Simulation summary

r2SCAN gives LaRh<sub>6</sub>Sn<sub>3</sub>Si (P-6m2, no. 187) an interband ε2 (3 eV) of 14 and an interband ε2 (5 eV) of 9.0.
r2SCAN gives ScCu<sub>9</sub>Sn<sub>2</sub> (R-3m, no. 166) an interband ε2 (3 eV) of 11 and an interband ε2 (5 eV) of 7.2.